First-principles data

compound; space group; system; theory; remark; result
N dopant at the fcc-Cu Σ19[11̄0](331) STGB; -; 1.11 nm² per solute atom; GGA-PBEsol; only its sign in r2SCAN was checked against measurements; solute-induced change in the work of separation per solute atom in the Rice-Wang model, solute staying where cleavage leaves it (negative = embrittling) -0.33 eV
HfZrO₄; Pc; Al–Ga complex (Al_Hf–Ga_Hf), polar orthorhombic phase, Hf and Zr in alternate (001) planes, charge -1, spin 1/2, about C1 symmetry, nucleus: Zr with 7 O at 2.05 to 2.34 Å, 3.5 Å from the atom with the most spin; PBEsol on HSE06 geometries; "this charge is never the stable one; the isotropic part lacks core polarization"; ⁹¹Zr anisotropic hyperfine coupling constant b (A∥ = a + 2b) -0.46 MHz
the gas-phase ligand exchange TiI4 + In(CH3)3 → Ti(CH3)I3 + In(CH3)2I; -; -; ωB97X-D3(BJ); -; "singlet-path TS entropy at 298 K and 1 bar with respect to infinitely separated reactants -187.6 J/(mol K); zero-point contribution to the transition-state enthalpy relative to the separated reactants, singlet path 5.0 kJ mol⁻¹"
Ta substitution for W at the (103)[010] symmetric tilt GB in C11b-type WSi₂; -; 1.00 nm² per solute atom; r²SCAN; not checked against measurements; "solute-induced change in the work of separation per solute atom in the Rice-Wang model, lowest-energy site on either fracture surface (negative = embrittling) -0.26 eV; change in ideal work of separation per area, solute in its most stable free-surface site on either side -0.04 J/m²; free-surface segregation energy ΔE_seg^FS in WSi₂, relative to the solute on a substitutional bulk site, for the most stable site on either fracture surface (negative = segregation favored) -0.37 eV"
low-cristobalite SiO₂(101) (single-silanol coverage: 4.9 nm⁻²); -; "band of the C-C stretch of CH bonded to two C and Ru (the lower in wavenumber of 2 such; one mode per cell) at the reacting site before the step O-Ru(C5H5)* + H2O + H2O → O-Ru(OH)* + CpH + H2O (earlier: RuCp2 binds at O-H and loses Cp as CpH), cell area 1.6 nm²"; GGA-PBEsol; -; mean bond distance of the stretching bonds 1.440 angstrom
F_O defect in a-Ga-Zn-O (Ga/Zn = 1/5); -; oxygen position formerly bound to four zinc atoms at 1.82, 2.05, 2.12 and 2.18 Å, Fermi level at the bottom of the conduction band, relative to half a molecule each of F₂ and O₂; DD-PBE0; "a learned potential made the glass; not checked against measurements; one site in one model"; defect formation energy E^f[X^q] for q = +1 -0.65 eV
zinc-blende AlP; F4̄3m; Ni interstitial, neutral, defect concentration 1 × 10²⁰ cm⁻³; r2SCAN + T-matrix and Boltzmann transport; "this method missed its lab check; rough, as an atom is too loosely held to be harmonic"; "mean inverse phonon lifetime at 1 THz from defect-induced force-constant changes alone 0.024 ns⁻¹; mean inverse phonon lifetime at 1.5 THz from defect-induced force-constant changes alone 0.18 ns⁻¹; mean inverse phonon lifetime at 2 THz from defect-induced force-constant changes alone 0.94 ns⁻¹; mean inverse phonon lifetime at 3 THz from defect-induced force-constant changes alone 67 ns⁻¹; mean inverse phonon lifetime at 4 THz from defect-induced force-constant changes alone 110 ns⁻¹; mean inverse phonon lifetime at 6 THz from defect-induced force-constant changes alone 56 ns⁻¹"
monoclinic ZrO₂; -; Si–O complex (Si_Zr–Oᵢ), charge +1, spin 1/2, about C1 symmetry, nucleus: O with 1 O at 1.32 Å, 1 Si at 1.85 Å and 1 Zr at 2.71 Å, part of the defect and with the most spin; r2SCAN on HSE06 geometries; in a test radical the isotropic part was over 25% off the all-electron value; "a_iso(¹⁷O) -69.3 MHz; ¹⁷O anisotropic hfi parameter (A∥ − a)/2 -89.4 MHz"
Sc₂O₃ (amorphous); -; one He atom, at one cell's bottleneck, in a ring of 5 Sc and 5 O atoms, centred 1.62 Å from the nearest atom of the undisturbed glass, closest contact He to O 2.03 Å; r2SCAN on r2SCAN+rVV10 geometries; "not checked against measurements; a learned potential made the glass; bonds of the glass change"; "activation energy for permeation, from the gas phase to the top of the easiest path through the glass 1.76 eV; percolation barrier for diffusion through the glass, measured from the deepest site 1.16 eV"
β-Ga2O3; C2/m; Al on Ga's site next to Mg on Ga's site, charge +1, spin 1, on the Ga site with 6 O at a mean 2.00 Å and the Ga site with 6 O at a mean 2.00 Å, about C1 symmetry, nucleus: Ga with 4 O at 1.80 to 1.93 Å, 3.63 Å from the atom with the most spin; PBEsol on HSE06 geometries; the isotropic part lacks core polarization; "Fermi contact term for ⁶⁹Ga -30.4 MHz; axial hyperfine coupling constant b of ⁶⁹Ga (with A∥ = a + 2b) 0.94 MHz"
gaseous HfH2Cl; -; name: chlorodihydridohafnium; binary-encounter-Bethe (BEB) theory on G0W0 levels//ωB97X-D3(BJ); not checked against measurements; "total electron-impact ionization cross section Q_ion(8 eV) 0.0226 Å²; total electron-impact ionization cross section Q_ion(10 eV) 0.290 Å²; total electron-impact ionization cross section Q_ion(12 eV) 0.772 Å²; total electron-impact ionization cross section Q_ion(15 eV) 2.46 Å²; total electron-impact ionization cross section Q_ion(20 eV) 4.97 Å²; total electron-impact ionization cross section Q_ion(30 eV) 7.73 Å²"
aqueous Si-Si bond cleavage of SiHF-Si by HF plus H₃O⁺, ten-atom silicon cage capped with H, edge site, as on the (100) face (cluster model); -; 3 additional explicit water molecules, 1 M preassociated etchant, alternative associative pathway, not the lowest path found; ωB97M-V/C-PCM//B3LYP-D4; "this method missed its lab check; the vibrations don't confirm a saddle"; Δ‡G at 25 °C (greatest increase from the reactants or any preceding local minimum) 141.1 kJ mol⁻¹